Calculated properties

We ran HSE12s on Sc2ZrPd intermetallic [P4/mmm, tetragonal] and found that its computed bandgap energy is 0.0 eV.
When Ni3Sn [I4/mmm] is calculated with r2SCAN, the average DOS within approximately ±0.2 eV of the Fermi level is 0.613 states/eV per atom, the average Fermi velocity is 4.133 10⁵ m/s, the arithmetic mean of the Voigt and Reuss shear moduli is 68.99 GPa, the Hill Young's modulus EH is 184.2 GPa, the elastic constant C11 is 258.5 GPa and the elastic constant C12 is 133.0 GPa.
When CuAg2PS4 [Fmm2, orthorhombic] is calculated with WC, the computed bandgap energy is 0.7 eV.
We ran PET-OMat-S (machine-learned potential) on Ni4Zr3Ge2Si2 [Immm, orthorhombic] and found that its arithmetic mean of the Voigt and Reuss shear moduli is 91.08 GPa, its Hill Young's modulus EH is 228.3 GPa, its Poisson's ratio νH in the Hill approximation is 0.253, its longitudinal acoustic velocity (polycrystalline average) is 6.161 km/s, its transverse elastic wave velocity in the polycrystal is 3.541 km/s and its ΘD (elastic) is 477.4 K.
When CoPdSi2 [Pmc21] is calculated with LAK, the volume per atom is 13 A^3/atom.
When K2GeCl6 [I4/m] is calculated with PBEsol, the E_f is -1.5 eV/atom.
When PbS2 [P63mc] is calculated with GW (G0W0@HSE06), the computed bandgap energy is 0.6 eV.
When Hf4Se7Te [P3m1, trigonal] (-4.5% (0001) biaxial strain) is calculated with TASK, the computed bandgap energy is 0.0 eV.
When Lu2Cr2C3 [C2/m] (-1.6% biaxial strain in the (100) plane) is calculated with r2SCAN, the E(ε) − E(0) is 5.614 meV per atom and the ⟨σ∥⟩ (tension positive) is -4.301 GPa.
When iron gold germanide (Fe2Au3Ge) [P6_3/mmc, hexagonal] is calculated with PBEsol+SOC, the average DOS within approximately ±0.4 eV of the Fermi level is 0.778 states/eV per atom, the max. atomic spin moment ms is 3.021 μ_B and the largest orbital moment magnitude on any atom is 0.024 μ_B.
We ran r2SCAN on MnFeNi4Ga2 intermetallic [P4/mmm, tetragonal] (remark: without LO-TO splitting) and found that its maximum zone-center phonon frequency (no LO-TO splitting) is 283 cm⁻¹.
We ran MVS on Cr2IrPO8 [Cmmm, orthorhombic] (remark: doubtful) and found that its magnetic moment per atom is 0.3 μB per atom.
When Sc4P2SbAsO16 [Immm] (+1.2% uniaxial strain along [010]) is calculated with HSE06, the strong-absorption onset (α = 10 μm⁻¹) is 6.141 eV, the reflectance at 589 nm is 10.76 %, the n(589 nm) is 1.976, the absorption index k at 589 nm is 0.000, the n(193 nm) is 2.580 and the absorption index k at 193 nm is 0.279.
When rubidium sodium iron hydride (Rb2NaFeH6) [P-3m1, trigonal] is calculated with BEEF-vdW, the lowest optical phonon frequency at Γ (imaginary shown as negative) is -59.12 cm⁻¹.
When Bi4As2Se3 [P-3m1, trigonal] (uniaxially strained by +0.75% along [1-100]) is calculated with r2SCAN+D4, the computed bandgap energy is 0.6 eV.
When C8O4Te2 [Pnnm, orthorhombic] (+3% (001) biaxial strain) is calculated with rVV10 (remark: without LO-TO splitting), the maximum zone-center phonon frequency (no LO-TO splitting) is 1733 cm⁻¹.